First-principles data

## barium aluminum oxide BaAl4O7 [Pmn2_1]
r2SCAN results
r.m.s. amplitude of vibration of barium parallel to the a axis at 298 K: 0.114 Å
root mean square displacement (RMSD) of Ba along the crystallographic b axis at 298 K: 0.129 Å
rms displacement of Ba along c at 298 K: 0.108 Å
r.m.s. amplitude of vibration of aluminum parallel to the a axis at 298 K: 0.074 Å
root mean square displacement (RMSD) of Al along the crystallographic b axis at 298 K: 0.078 Å
rms displacement of Al along c at 298 K: 0.074 Å

## K2Na(CO3)(HCO3)·2H2O [Pnma]
r2SCAN+rVV10 results
r.m.s. amplitude of vibration of potassium parallel to the a axis at 298 K: 0.153 Å
root mean square displacement (RMSD) of K along the crystallographic b axis at 298 K: 0.138 Å
rms displacement of K along c at 298 K: 0.143 Å
r.m.s. amplitude of vibration of sodium parallel to the a axis at 298 K: 0.143 Å
root mean square displacement (RMSD) of Na along the crystallographic b axis at 298 K: 0.130 Å
rms displacement of Na along c at 298 K: 0.172 Å

## Ba2LaAg5S6 [C2/m]
r2SCAN results
r.m.s. amplitude of vibration of lanthanum parallel to the a axis at 298 K: 0.094 Å
root mean square displacement (RMSD) of La along the crystallographic b axis at 298 K: 0.083 Å
rms displacement of La along c at 298 K: 0.091 Å
r.m.s. amplitude of vibration of sulfur parallel to the a axis at 298 K: 0.106 Å
root mean square displacement (RMSD) of S along the crystallographic b axis at 298 K: 0.105 Å
rms displacement of S along c at 298 K: 0.105 Å

## barium tantalum vanadium oxide Ba3Ta2VO9 [P-3m1]
r2SCAN+U results
rms displacement of O along c at 298 K: 0.079 Å
rms displacement of O perpendicular to c at 298 K: 0.079 Å

## ordered Sr0.75Ca0.25Se [Cmmm]
r2SCAN+rVV10 results
r.m.s. amplitude of vibration of strontium parallel to the a axis at 298 K: 0.094 Å
root mean square displacement (RMSD) of Sr along the crystallographic b axis at 298 K: 0.095 Å
rms displacement of Sr along c at 298 K: 0.094 Å
r.m.s. amplitude of vibration of calcium parallel to the a axis at 298 K: 0.101 Å
root mean square displacement (RMSD) of Ca along the crystallographic b axis at 298 K: 0.101 Å
rms displacement of Ca along c at 298 K: 0.103 Å

## X2-Lu2SiO5 [C2/c]
r2SCAN results
r.m.s. amplitude of vibration of oxygen parallel to the a axis at 298 K: 0.087 Å
root mean square displacement (RMSD) of O along the crystallographic b axis at 298 K: 0.085 Å
rms displacement of O along c at 298 K: 0.089 Å

## lanthanum gold telluride LaAuTe2 [Pbcm]
r2SCAN+rVV10 results
r.m.s. amplitude of vibration of lanthanum parallel to the a axis at 298 K: 0.109 Å
root mean square displacement (RMSD) of La along the crystallographic b axis at 298 K: 0.099 Å
rms displacement of La along c at 298 K: 0.112 Å
r.m.s. amplitude of vibration of gold parallel to the a axis at 298 K: 0.147 Å
root mean square displacement (RMSD) of Au along the crystallographic b axis at 298 K: 0.152 Å
rms displacement of Au along c at 298 K: 0.121 Å

## Ca2PdNbO6 [P21/m]
r2SCAN results
r.m.s. amplitude of vibration of calcium parallel to the a axis at 298 K: 0.085 Å
root mean square displacement (RMSD) of Ca along the crystallographic b axis at 298 K: 0.089 Å
rms displacement of Ca along c at 298 K: 0.081 Å
r.m.s. amplitude of vibration of palladium parallel to the a axis at 298 K: 0.061 Å
root mean square displacement (RMSD) of Pd along the crystallographic b axis at 298 K: 0.059 Å
rms displacement of Pd along c at 298 K: 0.061 Å

## S2 Si1 [Pna2_1]
r2SCAN results
r.m.s. amplitude of vibration of silicon parallel to the a axis at 298 K: 0.091 Å
root mean square displacement (RMSD) of Si along the crystallographic b axis at 298 K: 0.096 Å
rms displacement of Si along c at 298 K: 0.088 Å
r.m.s. amplitude of vibration of sulfur parallel to the a axis at 298 K: 0.122 Å
root mean square displacement (RMSD) of S along the crystallographic b axis at 298 K: 0.107 Å
rms displacement of S along c at 298 K: 0.103 Å

## strontium magnesium arsenide Sr2MgAs2 [Cmc2_1]
r2SCAN+rVV10 results
r.m.s. amplitude of vibration of arsenic parallel to the a axis at 298 K: 0.085 Å
root mean square displacement (RMSD) of As along the crystallographic b axis at 298 K: 0.097 Å
rms displacement of As along c at 298 K: 0.104 Å

## Li1 N3 Si2 [Cmc2_1]
r2SCAN results
r.m.s. amplitude of vibration of nitrogen parallel to the a axis at 298 K: 0.062 Å
root mean square displacement (RMSD) of N along the crystallographic b axis at 298 K: 0.061 Å
rms displacement of N along c at 298 K: 0.062 Å

## copper cobalt chromium oxide CuCoCrO4 [P4_122]
r2SCAN+U results
rms displacement of Cu along c at 298 K: 0.140 Å
rms displacement of Cu perpendicular to c at 298 K: 0.067 Å
rms displacement of Co along c at 298 K: 0.055 Å
rms displacement of Co perpendicular to c at 298 K: 0.052 Å
rms displacement of Cr along c at 298 K: 0.059 Å
rms displacement of Cr perpendicular to c at 298 K: 0.057 Å